DFT results

At the r²SCAN level, Ca5(HAsO4)2(AsO4)2·4H2O (#15) shows an energy separation between the two highest valence bands of 0.00 eV.
At the r²SCAN level, N2NiSc2 (#139) shows a magnitude of e²qQ/h at the Sc site of 19.2 MHz, a highest Sc NQR frequency of 4.11 MHz, an electric field gradient V_zz at N of 1.90 ×10²¹ V/m², a N quadrupolar asymmetry parameter η_Q of 0.00, a magnitude of e²qQ/h at the N site of 0.937 MHz and a highest N NQR frequency of 0.703 MHz.
At the r²SCAN level, LaZnIn3 (I-4m2) shows an intraband plasma frequency of 3.52 eV, a root mean square (RMS) electron velocity on the Fermi surface of 6.64 ×10⁵ m/s, a ρ_0λ product of 28.3 ×10⁻¹⁶ Ω m², a lowest Drude plasma frequency of 2.76 eV, a maximum plasma frequency of 3.84 eV and a best-axis ρλ of 25.1 ×10⁻¹⁶ Ω m².
According to r²SCAN, CoRhVZn (#99) has an interband contribution to ε_2 at 0.5 eV of 45, an interband contribution to ε_2 at 0.75 eV of 34, an interband contribution to ε_2 at 1 eV of 35, an interband contribution to ε_2 at 1.25 eV of 36, an interband contribution to ε_2 at 1.5 eV of 29 and an interband contribution to ε_2 at 2 eV of 31.
According to HSE, Ag5Cl6Na (#12) has a calculated band-gap energy of 2.77 eV.
At the r²SCAN level, Au8BiGe2 (#12) shows a calculated band-gap energy of 0.00 eV.
At the r2SCAN shifted to the HSE06 gap level, ordered BaCd0.5Zn0.5OSe (#156) shows a long-wavelength index of refraction of 2.20, an electronic part of the relative permittivity (ε_el) of 4.83, a refractive index at 589 nm of 2.32, a long-wavelength refractive-index anisotropy of 0.171, a birefringence at 589 nm of 0.238 and a threshold energy for direct absorption of 1 per micrometer of 2.75 eV.
At the r²SCAN level, CaGe3La2Pt4 (#115) shows a La 5d PDOS per atom integrated over occupied states of 2.1, a La 5d-band center vs. E_F (occupied states) of -2.74 eV, a La 4f PDOS per atom integrated over occupied states of 0.2, a La 4f-band center vs. E_F (occupied states) of -2.22 eV, a Pt 5d PDOS per atom integrated over occupied states of 9.0 and a Pt 5d-band center vs. E_F (occupied states) of -3.63 eV.
According to r²SCAN, Cs3HgSn4 (#59) has a closest Hg–Sn contact distance of 2.88 angstrom and a closest Cs–Hg contact distance of 3.85 angstrom.
At the r²SCAN level, C4Ta3Zr (#139) shows an interband contribution to ε_2 at 0.5 eV of 40, an interband contribution to ε_2 at 0.75 eV of 14, an interband contribution to ε_2 at 1 eV of 9.6, an interband contribution to ε_2 at 1.25 eV of 10, an interband contribution to ε_2 at 1.5 eV of 8.9 and an interband contribution to ε_2 at 2 eV of 5.6.
At the r²SCAN level, Eu2O2Te (#139) shows a Eu 5d PDOS per atom integrated over occupied states of 1.3, a Eu 5d-band center vs. E_F (occupied states) of -3.15 eV, a Eu 4f PDOS per atom integrated over occupied states of 6.4, a Eu 4f-band center vs. E_F (occupied states) of -0.98 eV, an O 2p PDOS per atom integrated over occupied states of 4.7 and an O 2p-band center vs. E_F (occupied states) of -3.04 eV.
According to r2SCAN+rVV10, Ba3InBi3 (Pnma) has a Bi 6s-band center vs. E_F (occupied states) of -10.23 eV, a Bi 6p PDOS per atom integrated over occupied states of 4.4 and a Bi 6p-band center vs. E_F (occupied states) of -1.55 eV.
At the r²SCAN level, Pd2CuAu (P4/mmm) shows an interband contribution to ε_2 at 0.5 eV of 36, an interband contribution to ε_2 at 0.75 eV of 30, an interband contribution to ε_2 at 1 eV of 28, an interband contribution to ε_2 at 1.25 eV of 25, an interband contribution to ε_2 at 1.5 eV of 23 and an interband contribution to ε_2 at 2 eV of 15.
At the r²SCAN level, In2YZr (#123) shows a (ρλ)_max (worst transport axis) of 23.5 ×10⁻¹⁶ Ω m².
At the r²SCAN level, Mg2NiPd (#123) shows an interband contribution to ε_2 at 3 eV of 11 and an interband contribution to ε_2 at 5 eV of 3.7.
According to r²SCAN, In8PdSc2 (#123) has a R at λ = 450 nm of 61 %, a R at λ = 550 nm of 65 %, a R at λ = 633 nm of 67 % and a R at λ = 650 nm of 67 %.
According to r2SCAN+rVV10, Pd3Te8 (#148) has a R at λ = 450 nm of 58 %, a R at λ = 550 nm of 60 %, a R at λ = 633 nm of 60 % and a R at λ = 650 nm of 61 %.
According to r2SCAN+rVV10 shifted to the HSE06 gap, AsCa3P2 (#189) has a calculated energy difference ΔE (absorption onset minus band gap) of 1.01 eV, a threshold energy for direct absorption of 10 per micrometer of 2.50 eV, a coefficient of direct absorption for 589 nm light of 1.1 per μm and an ideal solar cell efficiency for a 0.5 μm thick absorber with direct absorption only of 8.2 %.
According to r²SCAN, Al2Ba3Ni7 (#166) has a density of states at the Fermi energy of 0.57 per eV per atom.
According to r2SCAN+rVV10 shifted to the HSE06 gap, Bi6GeTe10 (#166) has a long-wavelength index of refraction of 5.18, an electronic part of the relative permittivity (ε_el) of 26.8, a refractive index at 589 nm of 7.41, a long-wavelength refractive-index anisotropy of 0.240, a birefringence at 589 nm of 0.622 and a threshold energy for direct absorption of 1 per micrometer of 1.08 eV.
According to r²SCAN, NbPd4In (C2/m) has an intraband plasma frequency of 4.38 eV, a root mean square (RMS) electron velocity on the Fermi surface of 4.99 ×10⁵ m/s, a ρ_0λ product of 13.8 ×10⁻¹⁶ Ω m², a lowest Drude plasma frequency of 3.52 eV, a maximum plasma frequency of 5.16 eV and a best-axis ρλ of 9.96 ×10⁻¹⁶ Ω m².
According to r2SCAN+rVV10, C6H5NO5S (#2) has an electron effective mass m_e* at 2° from c of 2.1 m0.
According to r2SCAN+rVV10, CuSbS2 (C2/c) has a mean energy of the filled sulfur 3p states measured from the valence band edge of -3.17 eV.
At the r²SCAN level, antiperovskite Mn3SnN (Pm-3m) shows an electric field gradient V_zz at N of 0.84 ×10²¹ V/m², a N quadrupolar asymmetry parameter η_Q of 0.00, a magnitude of e²qQ/h at the N site of 0.417 MHz and a highest N NQR frequency of 0.312 MHz.